MnFeTe₂ [No. 164] by DFT (PBEsol) -> mean Fermi velocity 3.309 10⁵ m/s, largest spin moment on one atom 3.426 μB